Simulation summary

| Compound | Symmetry | Case | Method | Remark | Surface energy [J/m²] |
|---|---|---|---|---|---|
| hexagonal GeSb2Te4 | R-3m | (10-11) surface, 7.5 Å film | DFT-r2SCAN | doubtful: it includes the strain energy of another functional's geometry | 0.21 |